Simulation summary

When Hg₇Se₂Te₅ [Cm] is calculated with PET-OMAD-S (machine-learned potential), the formation energy is -0.15 eV/atom.